## Cd6SSe2Te3 [#5]
r²SCAN results
formation energy: -0.5 eV per atom